Simulation summary

DFT-r2SCAN gives Ru1 Si1 [Pnma, #62] (at the lattice parameters of PtSi) a ⟨dNN⟩ of 2.461 Å and a mean bond length between the Ru site and its 10 nearest neighbours of 2.681 Å.

DFT-PBEsol predicts that Ga1 O1 [Immm, #71] (ε_biax = +4.5% in the (001) plane, all other strains zero) has a ⟨dNN⟩ of 1.972 Å, a min. O–1NN distance of 1.972 Å and a first-shell O bond distance (max.) of 2.183 Å.

r²SCAN+D3(BJ) gives Nb4C2SeSTe2 [Cm] (+1.5% biaxial strain in the (100) plane, other dimensions held) a ⟨dNN⟩ of 2.430 Å, a min. Se–1NN distance of 2.620 Å and a first-shell Se bond distance (max.) of 2.631 Å.

DFT-r2SCAN gives Cs1 Sb1 Sn1 [R3m, #160] (at the lattice parameters of RbSnSb) a ⟨dNN⟩ of 3.197 Å and a mean bond length between the Cs site and its 14 nearest neighbours of 4.113 Å.

DFT-r2SCAN gives Ag1 Cu4 Li5 [Cmmm, #65] (ε = -2.25% along [100], all other strain components zero) a ⟨dNN⟩ of 2.554 Å, a min. Cu–1NN distance of 2.467 Å and a first-shell Cu bond distance (max.) of 2.638 Å.

DFT-r2SCAN gives Ba3Ti2S7 [I4/mmm] (on the lattice of Ba3Hf2S7) a ⟨dNN⟩ of 2.680 Å and a mean bond length between the Ti site and its 6 nearest neighbours of 2.479 Å.

DFT-r2SCAN predicts that Al1 Ni4 Zn3 [I4/mmm, #139] (at the lattice parameters of Pt4Zn3Al) has a ⟨dNN⟩ of 2.645 Å and a mean bond length between the Ni site and its 12 nearest neighbours of 2.727 Å.

DFT-r2SCAN gives P1 Rb1 Zn1 [P6_3/mmc, #194] (at the lattice parameters of KZnP) a ⟨dNN⟩ of 2.714 Å and a mean bond length between the Rb site and its 12 nearest neighbours of 3.455 Å.

DFT-HSE06 predicts that wakefieldite (YVO4) (shear strain of +3% between the [001] and [100] directions) has a ⟨dNN⟩ of 1.794 Å, a min. Y–1NN distance of 2.299 Å and a first-shell Y bond distance (max.) of 2.461 Å.

DFT-r2SCAN gives S3 Se1 Sn4 [I4/mmm, #139] (at the lattice parameters of Pb4S3Se) a ⟨dNN⟩ of 2.985 Å and a mean bond length between the Sn site and its 6 nearest neighbours of 3.014 Å.

DFT-r2SCAN gives Ag2 Cd1 Zn1 [I-4m2, #119] (at the lattice parameters of Ag2ZnIn) a ⟨dNN⟩ of 2.925 Å and a mean bond length between the Cd site and its 12 nearest neighbours of 2.931 Å.

DFT-r2SCAN predicts that Ca1 I1 O6 Rh1 [P312, #149] (at the lattice parameters of BaRhO6I) has a ⟨dNN⟩ of 2.027 Å and a mean bond length between the Ca site and its 6 nearest neighbours of 2.633 Å.

DFT-r2SCAN gives Ag2 Ga1 Ge1 Sr1 [Imm2, #44] (at the lattice parameters of SrZn2GaGe) a ⟨dNN⟩ of 2.679 Å and an average distance from the Ag site to the atoms in its nearest-neighbour shell of 2.625 Å.

DFT-r2SCAN predicts that Cu1 In2 [P4/nmm, #129] (at the lattice parameters of AuIn2) has a ⟨dNN⟩ of 2.874 Å and a mean bond length between the Cu site and its 9 nearest neighbours of 2.809 Å.

DFT-r2SCAN gives GaAlN2 [Pmn21] (-4.5% biaxial strain in the (001) plane, other dimensions held) a ⟨dNN⟩ of 1.838 Å, a min. Ga–1NN distance of 1.877 Å and a first-shell Ga bond distance (max.) of 1.904 Å.

DFT-r2SCAN predicts that Na2BaSiTe4 [I-42m] (on the lattice of Na2BaSiSe4) has a ⟨dNN⟩ of 2.656 Å and an average distance from the Te site to the atoms in its nearest-neighbour shell of 2.451 Å.